one O atom on free-standing graphene with a V6 pore whose 6 edge carbons are each capped by one F; transition-state theory on HSE06-D3(BJ) on r2SCAN+rVV10 geometries (remark: not checked against measurements; only between two bound sites, not for getting free; rough, by a factor of ten or more; no tunnelling); log10 of the rate of crossing the barrier through the sheet in s⁻¹ (from where it lands, 25 °C): -11.2; log10 of the rate of crossing the barrier through the sheet in s⁻¹ (from where it lands, 400 °C): 2.3